DFT (PBEsol) run on LaMn2Ga2 in I4/mmm (remark: not the ground state) finished: elastic constant C13 = 70.81 GPa, elastic constant C33 = 109.2 GPa, elastic constant C44 = 48.34 GPa, largest spin moment on one atom = 2.640 μB, Poisson's ratio (Hill average) = 0.334, longitudinal speed of sound in a polycrystal = 4.229 km/s
DFT-LDA run on Ba2ScLiO4 in P4/mmm, tetragonal finished: elastic constant C13 = 33.98 GPa, elastic constant C33 = 157.1 GPa, elastic constant C44 = 5.11 GPa, Poisson's ratio (Hill average) = 0.359
HSE06 hybrid DFT run on Y3Fe2Mg in P4/mmm, tetragonal (remark: doubtful: it relaxed to a cell whose proportions differ from the given one's by over 8%) finished: elastic constant C13 = 38.92 GPa, elastic constant C33 = 60.64 GPa, elastic constant C44 = 46.38 GPa, largest spin moment on one atom = 3.443 μB, Poisson's ratio (Hill average) = 0.238, longitudinal speed of sound in a polycrystal = 4.568 km/s
DFT (PBEsol) run on CaAu2Si in R-3m, rhombohedral finished: elastic constant C13 = 53.89 GPa, elastic constant C33 = 76.09 GPa, elastic constant C44 = 24.75 GPa, Drude plasma energy (mean over directions) = 6.287 eV, Drude plasma energy (in the basal plane) = 7.424 eV, Drude plasma energy (along c) = 2.893 eV
DFT (PBEsol) run on Sc2SbSe in R3m, rhombohedral finished: elastic constant C13 = 56.04 GPa, elastic constant C33 = 147.8 GPa, elastic constant C44 = 50.83 GPa, Drude plasma energy (mean over directions) = 2.892 eV, Drude plasma energy (in the basal plane) = 3.267 eV, Drude plasma energy (along c) = 1.932 eV
DFT (PBEsol) run on CaMg5P4 in P-3m1, trigonal finished: elastic constant C13 = 31.87 GPa, elastic constant C33 = 101.6 GPa, elastic constant C44 = 38.99 GPa, Poisson's ratio (Hill average) = 0.259, longitudinal speed of sound in a polycrystal = 6.839 km/s, transverse speed of sound in a polycrystal = 3.899 km/s
DFT (PBEsol) run on Sr4SnTe5 in R-3m, rhombohedral finished: elastic constant C13 = 28.32 GPa, elastic constant C33 = 57.48 GPa, elastic constant C44 = 32.56 GPa, Poisson's ratio (Hill average) = 0.254, longitudinal speed of sound in a polycrystal = 3.578 km/s, transverse speed of sound in a polycrystal = 2.055 km/s
DFT (PBEsol) run on RbK3S2 in P-4m2, tetragonal finished: elastic constant C13 = 12.19 GPa, elastic constant C33 = 35.06 GPa, elastic constant C44 = 7.91 GPa, Poisson's ratio (Hill average) = 0.298, longitudinal speed of sound in a polycrystal = 3.841 km/s, transverse speed of sound in a polycrystal = 2.059 km/s
DFT (PBEsol) run on HfInS2 in R-3m finished: elastic constant C13 = 6.03 GPa, elastic constant C33 = 97.34 GPa, elastic constant C44 = 2.36 GPa, Drude plasma energy (mean over directions) = 4.492 eV, Drude plasma energy (in the basal plane) = 5.249 eV, Drude plasma energy (along c) = 2.333 eV
HSE06 hybrid DFT run on Ba2Mg2As2O in I4/mmm, tetragonal finished: elastic constant C13 = 17.20 GPa, elastic constant C33 = 60.49 GPa, elastic constant C44 = 23.26 GPa, Poisson's ratio (Hill average) = 0.201, longitudinal speed of sound in a polycrystal = 4.217 km/s, transverse speed of sound in a polycrystal = 2.580 km/s
DFT (PBEsol) run on Pb3CdS4 in R-3m, rhombohedral finished: elastic constant C13 = 51.16 GPa, elastic constant C33 = 92.86 GPa, elastic constant C44 = 35.25 GPa, Poisson's ratio (Hill average) = 0.321, longitudinal speed of sound in a polycrystal = 3.682 km/s, transverse speed of sound in a polycrystal = 1.889 km/s
optB88-vdW run on Li2CdGeBr6 in R3 finished: elastic constant C13 = 20.22 GPa, elastic constant C33 = 43.13 GPa, elastic constant C44 = 11.57 GPa, Poisson's ratio (Hill average) = 0.326, longitudinal speed of sound in a polycrystal = 3.184 km/s, transverse speed of sound in a polycrystal = 1.619 km/s
DFT (PBEsol) run on SrCrGe in P4/nmm (remark: not the ground state) finished: elastic constant C13 = 31.97 GPa, elastic constant C33 = 37.92 GPa, elastic constant C44 = 29.10 GPa, largest spin moment on one atom = 2.630 μB, Poisson's ratio (Hill average) = 0.221, longitudinal speed of sound in a polycrystal = 4.020 km/s
DFT (PBEsol) run on ZrZnGa2 in P4/mmm, tetragonal finished: elastic constant C13 = 67.53 GPa, elastic constant C33 = 219.9 GPa, elastic constant C44 = 70.61 GPa, Poisson's ratio (Hill average) = 0.239, longitudinal speed of sound in a polycrystal = 5.257 km/s, transverse speed of sound in a polycrystal = 3.080 km/s
DFT (PBEsol) run on RbAlPH in P6_3mc, hexagonal finished: elastic constant C13 = 19.81 GPa, elastic constant C33 = 56.77 GPa, elastic constant C44 = 25.52 GPa, Poisson's ratio (Hill average) = 0.237, longitudinal speed of sound in a polycrystal = 5.180 km/s, transverse speed of sound in a polycrystal = 3.042 km/s
DFT (PBEsol) run on AuAlS2 in R-3m, rhombohedral finished: elastic constant C13 = 55.52 GPa, elastic constant C33 = 352.1 GPa, elastic constant C44 = 12.44 GPa, Poisson's ratio (Hill average) = 0.342
HSE06 hybrid DFT run on HfGa2Al in I4/mmm, tetragonal finished: elastic constant C13 = 53.94 GPa, elastic constant C33 = 208.0 GPa, elastic constant C44 = 88.51 GPa, Poisson's ratio (Hill average) = 0.191, longitudinal speed of sound in a polycrystal = 5.132 km/s, transverse speed of sound in a polycrystal = 3.172 km/s
DFT (PBEsol) run on TiGaB in P-6m2, hexagonal finished: elastic constant C13 = 77.39 GPa, elastic constant C33 = 255.3 GPa, elastic constant C44 = 136.0 GPa, Poisson's ratio (Hill average) = 0.236, longitudinal speed of sound in a polycrystal = 7.249 km/s, transverse speed of sound in a polycrystal = 4.263 km/s
HSE06 hybrid DFT run on NbPt in P4/mmm, tetragonal finished: elastic constant C13 = 167.9 GPa, elastic constant C33 = 457.3 GPa, elastic constant C44 = 167.8 GPa, Poisson's ratio (Hill average) = 0.276, longitudinal speed of sound in a polycrystal = 5.392 km/s, transverse speed of sound in a polycrystal = 3.001 km/s
r2SCAN meta-GGA run on SrAg2S2 in P-3m1, trigonal finished: elastic constant C13 = 41.40 GPa, elastic constant C33 = 96.17 GPa, elastic constant C44 = 23.07 GPa, Poisson's ratio (Hill average) = 0.315, longitudinal speed of sound in a polycrystal = 4.165 km/s, transverse speed of sound in a polycrystal = 2.164 km/s
DFT (PBEsol) run on BeMgSi2As4 in I-42m, tetragonal finished: elastic constant C13 = 53.15 GPa, elastic constant C33 = 109.9 GPa, elastic constant C44 = 47.31 GPa, Poisson's ratio (Hill average) = 0.271, longitudinal speed of sound in a polycrystal = 5.657 km/s, transverse speed of sound in a polycrystal = 3.170 km/s
DFT (PBEsol) run on HgMg4S5 in I-4m2, tetragonal finished: elastic constant C13 = 51.73 GPa, elastic constant C33 = 66.80 GPa, elastic constant C44 = 26.45 GPa, Poisson's ratio (Hill average) = 0.364, longitudinal speed of sound in a polycrystal = 4.966 km/s, transverse speed of sound in a polycrystal = 2.299 km/s
DFT (PBEsol) run on MoRu2Ni in P4/mmm, tetragonal finished: elastic constant C13 = 243.8 GPa, elastic constant C33 = 432.5 GPa, elastic constant C44 = 197.1 GPa, Poisson's ratio (Hill average) = 0.278, longitudinal speed of sound in a polycrystal = 6.740 km/s, transverse speed of sound in a polycrystal = 3.739 km/s
HSE06 hybrid DFT run on PtCu2Ga in P4/mmm, tetragonal finished: elastic constant C13 = 132.3 GPa, elastic constant C33 = 197.7 GPa, elastic constant C44 = 65.56 GPa, Poisson's ratio (Hill average) = 0.361, longitudinal speed of sound in a polycrystal = 4.339 km/s, transverse speed of sound in a polycrystal = 2.021 km/s
DFT (PBEsol) run on La2Co2SnSi in P4mm, tetragonal (remark: doubtful: it relaxed to a cell whose proportions differ from the given one's by over 8%) finished: elastic constant C13 = 44.29 GPa, elastic constant C33 = 90.86 GPa, elastic constant C44 = 15.82 GPa, largest spin moment on one atom = 0.516 μB, Poisson's ratio (Hill average) = 0.311, longitudinal speed of sound in a polycrystal = 3.859 km/s
DFT (PBEsol) run on HfNF in R-3m, rhombohedral finished: elastic constant C13 = 135.9 GPa, elastic constant C33 = 230.8 GPa, elastic constant C44 = 98.98 GPa, Poisson's ratio (Hill average) = 0.344, longitudinal speed of sound in a polycrystal = 5.223 km/s, transverse speed of sound in a polycrystal = 2.545 km/s
HSE06 hybrid DFT run on Be2CdZn2Te5 in I-4m2 finished: elastic constant C13 = 38.42 GPa, elastic constant C33 = 79.59 GPa, elastic constant C44 = 31.77 GPa, Poisson's ratio (Hill average) = 0.278, longitudinal speed of sound in a polycrystal = 3.960 km/s, transverse speed of sound in a polycrystal = 2.195 km/s
HSE03 run on NaCuS in P6_3/mmc, hexagonal finished: elastic constant C13 = 17.47 GPa, elastic constant C33 = 47.61 GPa, elastic constant C44 = 16.24 GPa, Poisson's ratio (Hill average) = 0.272, longitudinal speed of sound in a polycrystal = 4.755 km/s, transverse speed of sound in a polycrystal = 2.659 km/s
DFT (PBEsol) run on NaZnP in P-6m2 finished: elastic constant C13 = 5.30 GPa, elastic constant C33 = 54.02 GPa, elastic constant C44 = 6.83 GPa, Poisson's ratio (Hill average) = 0.287
vdW-DF-cx run on MgZn2F6 in P-31m finished: elastic constant C13 = 76.73 GPa, elastic constant C33 = 114.0 GPa, elastic constant C44 = 56.06 GPa, Poisson's ratio (Hill average) = 0.318, longitudinal speed of sound in a polycrystal = 5.916 km/s, transverse speed of sound in a polycrystal = 3.057 km/s
GFN1-xTB (tight binding) run on Ag4I3Br in I-42m, tetragonal finished: elastic constant C13 = 36.81 GPa, elastic constant C33 = 47.22 GPa, elastic constant C44 = 11.34 GPa, Poisson's ratio (Hill average) = 0.403, longitudinal speed of sound in a polycrystal = 3.117 km/s, transverse speed of sound in a polycrystal = 1.256 km/s
HSE06 hybrid DFT run on La2IrTe in R-3m, rhombohedral finished: elastic constant C13 = 48.52 GPa, elastic constant C33 = 107.1 GPa, elastic constant C44 = 33.49 GPa, Poisson's ratio (Hill average) = 0.302, longitudinal speed of sound in a polycrystal = 3.615 km/s, transverse speed of sound in a polycrystal = 1.926 km/s